Within ωB97M-V//ωB97X-D3(BJ), the gas-phase dissociation MoCp2(OH)⁻ → MoCp2 + OH⁻ (remark: not checked against measurements) is found to have a dissociation energy at 0 K of 2.10 eV.
Within ωB97M-V//ωB97X-D3(BJ), the gas-phase dissociation InHEt⁺ → InEt + H⁺ (remark: not checked against measurements) is found to have a dissociation energy at 0 K of 8.80 eV.